First-principles data

Task: estimate the r2SCANh result for Cu7Al2O10 in C2/m.
Answer: calculated smallest direct gap 2.02 eV, mass density 5.62 g/cm^3 and energy relative to the most stable decomposition products 40 meV per atom

Q: What does r2SCAN+rVV10 give for Cd19Te15Se4 in P3?
A: The atomic volume is 34 Å^3/atom.

Task: estimate the r²SCAN result for NaIrSi in P4/nmm.
Answer: modulus of elasticity in shear 41 GPa and Young modulus 102 GPa

Q: What does HSE give for InAl4P5 in Cmc21?
A: The calculated energy gap is 2.6 eV.